Simulation summary

| Compound | Case | Functional | Remark | Core-level N 1s binding-energy shift relative to N bonded to 2 C and Si in gaseous SiH2(NEt2)2 [eV] |
|---|---|---|---|---|
| bare, unpassivated (-111) surface of the monoclinic polymorph of HfO2 | N atom (in C4H10N; bonded to 2 C, and to Hf of the surface) of the adsorbed product of the step SiH2(NEt2)2 → SiH2(NEt2)* + NEt2*, surface coverage 0.76 nm⁻² | PBEsol ΔSCF on r2SCAN+rVV10 geometries | not checked against measurements; the product may have lower forms | -1.57 |